First-principles data

LDA gives Pt8GaCu7 (P2/m) (far pair) a density of electronic states g(E) within roughly 0.4 eV on either side of the Fermi level of 0.490 states/eV per atom.
PBEsol gives a neutral yttrium-site vacancy (V_{Y}) (next to 4 Cu and 4 Pd) in Y3PdCu2 (P4/mmm) (24-atom cell) a density of electronic states g(E) within roughly 0.4 eV on either side of the Fermi level of 0.728 states/eV per atom.
r2SCAN predicts that a neutral aluminum-site vacancy (V_{Al}) (next to 1 As and 3 Sb) in ordered In0.5Al0.5As0.25Sb0.75 (P3m1) (32-atom cell, from the pure elements) (remark: doubtful) has an energy of formation of 2.90 eV.
PET-OMat-S (machine-learned potential) gives silicon replacing antimony (Si_{Sb}) (site 2 of 3) in Y6Sb5Se (C2/m) (1 in 15) a ΔE_sub of 0.87 eV.
r2SCAN+rVV10 gives TaMoS3Se (P3m1) an a-axis lattice constant of 3.282 Å and a unit-cell parameter c of 25.04 Å.
BLYP predicts that MgNi2Al (1 1 0) (Fm-3m) (10.3 Å film) has an electron work function of 3.88 eV.
PBEsol predicts that Mg3Zr4 (0001) (P6_3/m) (12.4 Å film) has a surface energy of 1.33 J/m².
HSE06 gives Sc2CrC2 (C2/m) (remark: doubtful: it includes the strain energy of another functional's geometry) a formation energy per atom of -0.29 eV atom⁻¹.
PET-OMat-S (machine-learned potential) predicts that Au6In3Sb2 (P2_1/c) has a bulk modulus K of 67 GPa.
r2SCAN+SOC predicts that the (11-20) surface of Ga4AlP3As2 (R3m) (3.9 Å film) (remark: doubtful: it includes the strain energy of another functional's geometry) has a surface energy of 0.66 J/m².
PBEsol predicts that Sc5RuAl4 (1 1 0) (P4/mmm) (4.7 Å film) has a surface energy of 1.55 J/m².
r2SCAN gives scandium replacing zirconium (Sc_{Zr}) in Zr2AuB2 (Cmmm) (1 in 12) an a-axis lattice constant of 3.139 Å, a b-axis lattice constant of 13.35 Å, a unit-cell parameter c of 3.402 Å, an average distance from the impurity site to the 6 nearest atoms of 2.526 Å and a ΔV_atom/V_atom of -0.237 %.